We ran r2SCAN+rVV10 on BaCaS2 (barium calcium sulfide) in P63/mmc and found that its EFG Vzz (Ba) is -12.0 ×10²¹ V/m², its Ba-site field-gradient asymmetry parameter is 0.00, its magnitude of e²qQ/h at the Ba site is 68.3 MHz, its highest NQR transition frequency for Ba is 34.1 MHz, its EFG Vzz (Ca) is 0.57 ×10²¹ V/m² and its Ca-site field-gradient asymmetry parameter is 0.00.

When the Cu-Al compound Cu2Al5 in C2/c is calculated with DFT (r2SCAN), the EFG Vzz (Cu) is 1.19 ×10²¹ V/m², the Cu-site field-gradient asymmetry parameter is 0.76, the magnitude of e²qQ/h at the Cu site is 6.31 MHz and the highest NQR transition frequency for Cu is 3.44 MHz.

We ran DFT (r2SCAN) on the Hf-Al-Bi compound Hf4AlBi2 in I4/mcm and found that its EFG Vzz (Hf) is 9.47 ×10²¹ V/m², its Hf-site field-gradient asymmetry parameter is 0.25, its magnitude of e²qQ/h at the Hf site is 772 MHz, its highest NQR transition frequency for Hf is 164 MHz, its EFG Vzz (Al) is 1.35 ×10²¹ V/m² and its Al-site field-gradient asymmetry parameter is 0.00.

We ran r2SCAN+rVV10 on Cs2PoBr4Cl2 in I4/mmm and found that its EFG Vzz (Cs) is -0.65 ×10²¹ V/m², its Cs-site field-gradient asymmetry parameter is 0.00, its magnitude of e²qQ/h at the Cs site is 0.054 MHz, its highest NQR transition frequency for Cs is 0.012 MHz, its EFG Vzz (Po) is 18.9 ×10²¹ V/m² and its Po-site field-gradient asymmetry parameter is 0.00.